DFT results

crystal  symmetry  case  theory  remark  CBM depth below vacuum [eV]
CaTlTeI  -  ultrathin sheet  r2SCAN meta-GGA  doubtful  3.45
CoPSe  P213  (001) surface, 8.3 Å film  HSE06 hybrid DFT  -  4.57
(110) wurtzite-stannite Cu<sub>2</sub>CdGeSe<sub>4</sub> surface  -  film 10.4 angstroms in thickness  DFT (PBEsol)  -  4.14
ordered In<sub>0.25</sub>Ga<sub>0.75</sub>Se<sub>0.75</sub>S<sub>0.25</sub>  Pm  ultrathin sheet, 2L  HSE06+D3  doubtful  3.85
(10-10) ordered Pb<sub>2</sub>CdSe<sub>2.5</sub>Te<sub>0.5</sub> surface  P-3m1  film 11.0 angstroms in thickness  r2SCAN meta-GGA  -  4.31
Ba2CaS3  Immm  (010) surface, 12.3 Å film  sX-LDA  -  2.23
(11-20) ZnMoN<sub>2</sub> surface  P6<sub>3</sub>mc  film 4.3 angstroms in thickness  DFT (PBEsol)  -  4.67
(010) SrNiF<sub>4</sub> surface  Cmc2<sub>1</sub>  film 14.3 angstroms in thickness  r2SCAN meta-GGA  not the ground state  3.54
AgAuCl<sub>4</sub>  C2/c  ultrathin sheet, layer number N = 1  optB88-vdW  -  5.90
(110) ordered Sn<sub>0.25</sub>Ge<sub>0.75</sub> surface  Pmm2  film thickness: 10.6 Å, termination: H  DFT (PBEsol)  -  3.69
ZnMoF<sub>6</sub>  -  ultrathin sheet  r2SCAN meta-GGA  -  6.01
BeZn<sub>2</sub>Te<sub>3</sub>  -  (100) thin film, thickness ≈ 8 Å, indexed as {110} in the underlying cubic cell, O substituted for the outermost Te  HSE06 hybrid DFT  -  4.63
CsAcS2  R-3m  (11-20) surface, 6.6 Å film  HLE17  -  2.05
BiSb3Se4Te2  Cm  sheet, 1 layer  r2SCAN+D3(BJ)  -  4.58
(110) RhSnTe surface  P2<sub>1</sub>/c  film 8.8 angstroms in thickness  DFT (PBEsol)  -  4.60
Rb<sub>2</sub>MgHF<sub>3</sub>  -  (100) thin film, t<sub>film</sub> ≈ 10 Å, surface ∥ parent {100}_tet, Tl replacing the outermost Rb  r2SCAN meta-GGA  -  2.55